Calculated properties

1. monoclinic Cu₂La₅Ni₅ [No. 12]: r2SCAN V/N 21.1 Å³/atom
2. Li2LaIrH8 [P-3]: r2SCAN V/N 9.4 Å³/atom
3. tetragonal As₂BaMnRu [No. 119]: r2SCAN V/N 21.5 Å³/atom
4. tetragonal CaFeNiSi₂ [No. 119]: r2SCAN V/N 15.4 Å³/atom